Within HSE06, Ba2LaAl2NbO9 in P-3m1 is found to have a theoretical Eg of 4.35 eV.
Within r2SCAN, Na2AuBO4 in #84 is found to have an atomic volume of 11.5 Å³ per atom.
Within PBEsol, MgTa3C4 in R-3m is found to have an E_f of -0.36 eV/atom.
Within r²SCAN+rVV10, Cs3Sb2F9 in P-3m1 is found to have an E_f of -2.73 eV/atom.
Hg2SbTe in #12 was studied in r2SCAN, where its atomic volume equals 36.5 Å³ per atom.
NaMg2AlTe4 in #31 was studied in HSEsol, where its theoretical direct band gap equals 3.19 eV, its theoretical electronic band gap Eg with SOC included equals 2.91 eV, its D_calc equals 3.77 g/cm3 and its E_compound − E_competing phases equals 18 meV per atom.
Na3PdSb in #198 was studied in r2SCAN, where its atomic volume equals 22.6 Å³ per atom.
Within r²SCAN+rVV10, Rh2SbTe2 in C2/m is found to have an E_f of -0.48 eV/atom.